{"compound": "GaNTa2", "space_group": "No. 194", "system": "dilute solid solution of silicon", "method": "r2SCAN meta-GGA", "solution energy of Si [eV]": 0.30, "enthalpy of dissolution per Si atom at saturation [eV]": 1.28, "ΔV per Si atom [Å³]": -1.9}
{"compound": "Bi7O32ReV8", "space_group": "No. 1", "method": "HSE06 hybrid DFT", "calculated smallest direct gap [eV]": 1.83}
{"compound": "MnGe2Se4", "space_group": "Cm", "method": "r²SCAN+rVV10", "calculated energy band gap [eV]": 0.00}
{"compound": "Bi3S6Sc", "space_group": "No. 148", "method": "r²SCAN+rVV10", "hydrogenic donor ionization energy ED [meV]": 7.6, "hydrogenic donor radius [Å]": 28.6, "static dielectric constant for point-charge screening": 33.1}
{"compound": "Ga3GeY2", "space_group": "No. 25", "method": "r²SCAN+rVV10", "remark": "82% if the elements aren't told apart", "Wulff area fraction of the main facet family [%]": 54}
{"compound": "Hf2AlN MAX phase", "space_group": "P63/mmc", "system": "dilute Cl solute", "method": "r2SCAN meta-GGA", "E_sol(Cl_N) [eV]": 1.18, "E_sol(Cl_N) at the solubility limit [eV]": 3.74, "volume change per Cl atom substituting for N [Å³]": 9.4}
{"compound": "Sr2Ti3O8", "space_group": "C2/m", "method": "r2SCAN meta-GGA", "density [g/cc]": 4.29, "decomposition energy (negative if stable) [meV/atom]": 46, "cohesive energy Ec [eV per atom]": 6.48}
{"compound": "BeNa2O4Si", "space_group": "No. 29", "method": "HSE06 hybrid DFT", "calculated energy band gap [eV]": 6.56}
{"compound": "IrO6Sc3", "space_group": "No. 148", "system": "(11-23) surface", "method": "r2SCAN meta-GGA", "remark": "may be polar", "surface formation energy [J m-2]": 1.59}
{"compound": "AsCrTi", "space_group": "No. 189", "system": "(11-21) surface", "method": "r2SCAN meta-GGA", "r²SCAN adsorption energy E_ads of molecularly adsorbed N2 [eV]": -1.92}
{"compound": "C54 TiGe2", "space_group": "Fddd", "system": "compare: mixture", "method": "PBEsol against the same mixture relaxed again", "PBEsol energy relative to the mixture of competing phases [meV/atom]": -60}
{"compound": "N3Ti2Y", "space_group": "No. 71", "method": "r2SCAN meta-GGA", "formation energy per atom [eV per atom]": -1.77}